Calculated properties

r2SCAN gives CaGaF5 in No. 15 (T = 300 K) an upper cut-off frequency enclosing 50% of the integrated spectral thermal conductivity κ(ω) of 80 cm⁻¹ and an upper cut-off frequency enclosing 90% of the integrated spectral thermal conductivity κ(ω) of 299 cm⁻¹.